Q: What does r2SCAN+U give for Rb6Mn7F20 [C2/m, #12]?
A: The largest atomic magnetic moment is 4.26 μB, the spontaneous magnetization is 0.00 T and the energy gain of the FM state over the most stable alternative spin configuration is -26 meV per magnetic atom.

Q: What does DFT-r2SCAN give for Li2AgBiO4 [C2/c, #15]?
A: The formation energy per atom is -1.18 eV/atom.